## Co23B6 in Fm-3m, cubic
DFT-r2SCAN results
density: 8.45 g/cm³
energy above competing phases: 34 meV/atom
cohesive energy: 5.11 eV/atom
states at Fermi level: 0.78 per eV per atom